First-principles data

Calculations on SiMe3F adsorbed on bare α-Al2O3(0001) (associative (non-dissociative) adsorption at 0.73 nm⁻²) with r²SCAN+rVV10 (remark: at best metastable, as a reacted form is lower in r2SCAN+rVV10) yield a shortest bond from adsorbate F to surface Al of 1.85 Å, a largest change in Si-F bond length on adsorption of 0.093 Å and a largest change in Si-C bond length on adsorption of -0.017 Å.

Calculations on atomic fluorine adsorbate on unpassivated NiAl(110) (coverage of 1.08 nm⁻²) with RPBE yield a shortest bond from adsorbate F to surface Al of 1.71 Å.